Simulation summary

K4VI6 (Im-3m) / r2SCAN+rVV10 / maximum local magnetic moment 2.69 Bohr magnetons / net magnetization 0.00 T / energy of the lowest non-ferromagnetic order relative to the ferromagnetic state -1 meV per magnetic atom
MgFe4Al8 (I4/mmm, #139) / r2SCAN meta-GGA / maximum local magnetic moment 1.15 Bohr magnetons / net magnetization 0.00 T / spin polarization ratio at the Fermi energy (absolute value) 0.0 % / energy of the lowest non-ferromagnetic order relative to the ferromagnetic state -24 meV per magnetic atom